Calculated properties

Boltzmann equation in r2SCAN predicts that Na₂CaCrRe₂B₆P₁₂ (space group Cm, monoclinic) (temperature: 300) has a mean lattice thermal conductivity at 300 K by the Boltzmann equation in r2SCAN of 16.66 W/(m K), a lattice thermal conductivity in r2SCAN at 300 K in the worst direction of 4.61 W/(m K), a ratio of the lattice thermal conductivity in r2SCAN at 300 K in the best direction to that in the worst of 5.1, a mean width of the phonons, as a share of their frequency, in r2SCAN at 300 K of 0.4 % and a share of the lattice thermal conductivity that is tunnelling between modes at 300 K by the Boltzmann equation in r2SCAN of 1.83 %.
Boltzmann equation in r2SCAN gives Be₁₀O₇N₂ (space group P3m1, trigonal) (temperature: 300, grain: 20) a mean lattice thermal conductivity at 300 K by the Boltzmann equation in r2SCAN of 137.51 W/(m K), a lattice thermal conductivity in its worst direction at 300 K by the Boltzmann equation in r2SCAN of 71.44 W/(m K), a ratio of the best direction's lattice thermal conductivity to the worst's at 300 K by the Boltzmann equation in r2SCAN of 2.39, a mean width of the phonons, as a share of their frequency, at 300 K by the Boltzmann equation in r2SCAN of 0.27 %, a share of the lattice thermal conductivity that is tunnelling between modes at 300 K by the Boltzmann equation in r2SCAN of 0.74 % and a mean lattice thermal conductivity in r2SCAN at 300 K in grains of 20 nm of 34.3 W/(m K).
Boltzmann equation in r2SCAN+rVV10 predicts that NaBiTeSe (space group R3m, rhombohedral) (temperature: 300) has a mean lattice thermal conductivity at 300 K by the Boltzmann equation in r2SCAN of 1.32 W/(m K), a lattice thermal conductivity in its worst direction at 300 K by the Boltzmann equation in r2SCAN of 0.85 W/(m K), a ratio of the best direction's lattice thermal conductivity to the worst's at 300 K by the Boltzmann equation in r2SCAN of 1.82, a mean width of the phonons, as a share of their frequency, at 300 K by the Boltzmann equation in r2SCAN of 4.95 % and a share of the lattice thermal conductivity that is tunnelling between modes at 300 K by the Boltzmann equation in r2SCAN of 11.99 %.
Boltzmann equation in r2SCAN+rVV10 predicts that Bi2GaAsTe6 (space group R3) (temperature: 300) has a mean lattice thermal conductivity at 300 K by the Boltzmann equation in r2SCAN of 1.51 W/(m K), a lattice thermal conductivity in its worst direction at 300 K by the Boltzmann equation in r2SCAN of 0.60 W/(m K), a ratio of the best direction's lattice thermal conductivity to the worst's at 300 K by the Boltzmann equation in r2SCAN of 3.27, a mean width of the phonons, as a share of their frequency, at 300 K by the Boltzmann equation in r2SCAN of 1.72 % and a share of the lattice thermal conductivity that is tunnelling between modes at 300 K by the Boltzmann equation in r2SCAN of 4.08 %.
Boltzmann equation in r2SCAN+rVV10 predicts that GeSb₂Te (space group R3m, rhombohedral) (temperature: 300) (remark: relaxed again to a c axis 7% shorter than its try's) has a mean lattice thermal conductivity at 300 K by the Boltzmann equation in r2SCAN of 3.36 W/(m K), a lattice thermal conductivity in its worst direction at 300 K by the Boltzmann equation in r2SCAN of 1.02 W/(m K), a ratio of the best direction's lattice thermal conductivity to the worst's at 300 K by the Boltzmann equation in r2SCAN of 4.44, a mean width of the phonons, as a share of their frequency, at 300 K by the Boltzmann equation in r2SCAN of 1.38 % and a share of the lattice thermal conductivity that is tunnelling between modes at 300 K by the Boltzmann equation in r2SCAN of 1.75 %.
Boltzmann equation in r2SCAN gives NaLaAlSbO6 (space group R3) (temperature: 300, grain: 20) a mean lattice thermal conductivity at 300 K by the Boltzmann equation in r2SCAN of 3.51 W/(m K), a lattice thermal conductivity in its worst direction at 300 K by the Boltzmann equation in r2SCAN of 3.34 W/(m K), a ratio of the best direction's lattice thermal conductivity to the worst's at 300 K by the Boltzmann equation in r2SCAN of 1.16, a mean width of the phonons, as a share of their frequency, at 300 K by the Boltzmann equation in r2SCAN of 3.12 %, a share of the lattice thermal conductivity that is tunnelling between modes at 300 K by the Boltzmann equation in r2SCAN of 15.12 % and a mean lattice thermal conductivity in r2SCAN at 300 K in grains of 20 nm of 2.6 W/(m K).
Boltzmann equation in r2SCAN predicts that barium platinate (space group P6₃cm, hexagonal) (temperature: 300) has a mean lattice thermal conductivity at 300 K by the Boltzmann equation in r2SCAN of 9.17 W/(m K), a lattice thermal conductivity in r2SCAN at 300 K in the worst direction of 1.98 W/(m K), a ratio of the lattice thermal conductivity in r2SCAN at 300 K in the best direction to that in the worst of 11.9, a mean width of the phonons, as a share of their frequency, in r2SCAN at 300 K of 1.3 % and a share of the lattice thermal conductivity that is tunnelling between modes at 300 K by the Boltzmann equation in r2SCAN of 3.44 %.
Boltzmann equation in r2SCAN+rVV10 predicts that HgCdSe2 (space group P-4m2) (temperature: 300) has a mean lattice thermal conductivity at 300 K by the Boltzmann equation in r2SCAN of 0.67 W/(m K), a lattice thermal conductivity in its worst direction at 300 K by the Boltzmann equation in r2SCAN of 0.51 W/(m K), a ratio of the best direction's lattice thermal conductivity to the worst's at 300 K by the Boltzmann equation in r2SCAN of 1.47, a mean width of the phonons, as a share of their frequency, in r2SCAN with dispersion forces at 300 K of 6.7 % and a share of the lattice thermal conductivity that is tunnelling between modes at 300 K by the Boltzmann equation in r2SCAN of 12.73 %.